Computed values

a Pca2_1 ZrO2 (011) slab in vacuum (8 cation layers) (polar axis ∥ c, 1×2 cell (76 Å²), OH⁻ adsorption on the (+) face and H⁺ adsorption on the (−) face, 3 each per cell) was studied in r²SCAN+rVV10 (remark: not checked against measurements; it may have no barrier to the lower form; only metastable), where its d_1,2 (cation layers numbered from the P+ surface) equals 1.530 Å, its d_2,3 (cation layers numbered from the P+ surface) equals 1.907 Å, its d_3,4 (cation layers numbered from the P+ surface) equals 1.729 Å, its d_4,5 (cation layers numbered from the P+ surface) equals 1.768 Å, its d_5,6 (cation layers numbered from the P+ surface) equals 1.774 Å and its d_6,7 (cation layers numbered from the P+ surface) equals 1.834 Å.